Q: What does r2SCAN+D4 give for zircon-type LuVO4 (space group I41/amd)?
A: The energy of formation is -3.29 eV per atom.

Task: estimate the r²SCAN result for HfIn2S3 (space group P21/m, no. 11).
Answer: energy of formation -1.11 eV per atom

Q: What does HSE06+D3 give for AlSe (space group R3m, no. 160)?
A: The energy of formation is -0.78 eV per atom.

In the lab, MnO (Fm-3m) shows a formation enthalpy of -385 kJ/mol (cubic, 298 K).
Q: What does r²SCAN give for rock-salt MnO (space group Fm-3m, no. 225)?
A: The energy of formation is -1.87 eV per atom.

Q: What does HSE06 give for NaTaN2 (space group Cm)?
A: The energy of formation is -0.97 eV per atom.

Q: What does r²SCAN give for TaVCo4 (space group F-43m)?
A: The energy of formation is -0.08 eV per atom.

Task: estimate the r²SCAN result for NaPt2Se3 (space group P63mc, no. 186).
Answer: energy of formation -0.68 eV per atom

Task: estimate the r²SCAN result for Sc5In2O2 (space group Imma).
Answer: energy of formation -1.69 eV per atom

Task: estimate the r²SCAN result for CTh2 (space group Fd-3m, no. 227).
Answer: energy of formation -0.25 eV per atom

Q: What does r²SCAN give for C2FeMg (space group Amm2, no. 38)?
A: The energy of formation is 0.25 eV per atom.

Task: estimate the r²SCAN result for AlInN2Ti4 (space group P-3m1, no. 164).
Answer: energy of formation -1.24 eV per atom

Q: What does r²SCAN give for MgNi2Sn2 (space group P-3m1, no. 164)?
A: The energy of formation is -0.24 eV per atom.

Task: estimate the r²SCAN result for BrSV (space group I-4m2, no. 119).
Answer: energy of formation -1.20 eV per atom

Task: estimate the r2SCAN+rVV10 result for BaO4 (space group C2/c, no. 15).
Answer: energy of formation -1.28 eV per atom

Task: estimate the HSE06 result for Ag2SiTe4Zn (space group I-4, no. 82).
Answer: energy of formation -0.30 eV per atom

Q: What does r²SCAN give for Ag2O2Pb (space group C2/c, no. 15)?
A: The energy of formation is -0.63 eV per atom.

Q: What does r²SCAN give for AsO4TlZn (space group P21, no. 4)?
A: The energy of formation is -1.43 eV per atom.

Q: What does HSE06 give for O6SbTiTl (space group P312, no. 149)?
A: The energy of formation is -1.75 eV per atom.

Task: estimate the r²SCAN result for In5P3Te3 (space group Pmm2, no. 25).
Answer: energy of formation -0.39 eV per atom

Q: What does r²SCAN give for K2LiBO3 (space group C2)?
A: The energy of formation is -2.23 eV per atom.

Experimentally, KNO3 (Pnma) has a formation enthalpy of -117.76 kcal/mol (niter, 298 K).
Task: estimate the r²SCAN result for α-KNO3 (space group Pnma).
Answer: energy of formation -1.06 eV per atom

Q: What does r²SCAN give for NiHf2N2 (space group P-3m1)?
A: The energy of formation is -1.03 eV per atom.

Task: estimate the r2SCAN+rVV10 result for Ruddlesden-Popper Ba2O4Zr.
Answer: energy of formation -3.45 eV per atom

Experimentally, Gd2O12W3 (C2/c) has a formation enthalpy of -4607 kJ/mol (298 K).
Q: What does r²SCAN give for Gd2O12W3 (space group Pbcn, no. 60)?
A: The energy of formation is -2.81 eV per atom.

Q: What does r2SCAN+U+rVV10 give for Br3IMn (space group P2/c, no. 13)?
A: The energy of formation is -0.61 eV per atom.

Q: What does r²SCAN give for La11Ru4Cd9 (space group Cmmm)?
A: The energy of formation is -0.36 eV per atom.

Task: estimate the r2SCAN+rVV10 result for BiRbS4Si (space group P21/c, no. 14).
Answer: energy of formation -0.94 eV per atom

Task: estimate the r²SCAN result for CsCl-type CdLa (space group Pm-3m, no. 221).
Answer: energy of formation -0.37 eV per atom

Task: estimate the HSE06 result for BiBO3 (space group P21/c).
Answer: energy of formation -1.86 eV per atom

Q: What does r²SCAN give for Hf2MnAl3 (space group R-3m)?
A: The energy of formation is -0.48 eV per atom.

Q: What does r²SCAN give for Nd2Ru3Pd (space group R-3m)?
A: The energy of formation is -0.33 eV per atom.

Task: estimate the vdW-DF-cx result for YPSe4 (space group P-1).
Answer: energy of formation -0.83 eV per atom